First-principles data

At the HSE06 (relaxed in HSE06) level, fluorine substituting for oxygen in amorphous InGaZnO₄ generated with a cooling rate of 270 K/ps (at an O site originally bonded to Ga at 1.89 Å, Zn at 2.04 Å, Zn at 2.04 Å, Zn at 2.10 Å) (remark: a learned potential made the glass; not checked against measurements; one site in one model; may include the glass's own relaxation; includes a lasting rearrangement of the glass) shows a (+1/−1) defect level below the bottom of the conduction band of -0.64 eV.